r2SCAN gives InTe (C2/m, #12) an enthalpy of formation of -0.5 eV per atom. Experimentally, InTe (I4/mcm) has a formation enthalpy of -17.2 kcal/mol (298 K).
HSE06 gives AgCuTh<sub>2</sub>N<sub>2</sub>Se<sub>2</sub> (Pccm, #49) an enthalpy of formation of -1.4 eV per atom.
r2SCAN gives the (10-10) surface of NbP (P63/mmc) a workfunction of 4.6 eV.
HSE06 gives RuOF2 (Cmmm) a calculated smallest direct gap of 2.25 eV.
r2SCAN predicts that Mn<sub>2</sub>BeSi<sub>3</sub> (I4<sub>1</sub>md, #109) has a D<sub>calc</sub> of 5.35 g/cm³, an E<sub>hull</sub> (compound itself excluded from the hull) of -20 meV atom⁻¹ and a cohesive energy of 4.32 eV per atom.
r2SCAN gives VNiSi (P-62m) a maximum atomic magnetic moment μ<sub>max</sub> of 1.45 μ_B, a net magnetization of 0.00 T, an absolute spin polarisation at the Fermi level of 0.00 % and a FM stabilisation energy against the most favourable competing order of -46 meV per magnetic atom.
HSE06 predicts that BAsO<sub>3</sub> (R3c, #161) has a calculated bandgap of 5.6 eV.
HSE06 predicts that Si<sub>4</sub>O<sub>5</sub>(PO<sub>4</sub>)<sub>2</sub> (P1, #1) has a calculated smallest direct gap of 7.33 eV.